Computed values

| compound | system | theory | remark | number of contacts from film O to electrode Mo, normalized by interface area [per nm²] | minimum d(O–Mo) across the interface (film O, electrode Mo) [Å] | average contact length d_avg from oxygen in the film to molybdenum in the electrode [Å] | number of contacts from film Zn to electrode Mo, normalized by interface area [per nm²] | minimum d(Zn–Mo) across the interface (film Zn, electrode Mo) [Å] | average contact length d_avg from zinc in the film to molybdenum in the electrode [Å] |
|---|---|---|---|---|---|---|---|---|---|
| Mo/o-Hf₀.₅Zr₀.₅O₂/Mo stack in short circuit ((001)-oriented Pca2_1 film, (110)-oriented metal) | 8 cation planes thick, ordered alloy, bcc Mo strained to fit the film, abrupt single-domain model, polarization counted from cubic fluorite, with Zn in place of all the outermost cations and 1 O removed for each outermost cation at its top interface, polarized away from the top interface, at the interface that the polarization points away from | r2SCAN+rVV10 | not checked against measurements; the film reconstructed here | 13.9 | 2.02 | 2.09 | 22.7 | 2.58 | 2.80 |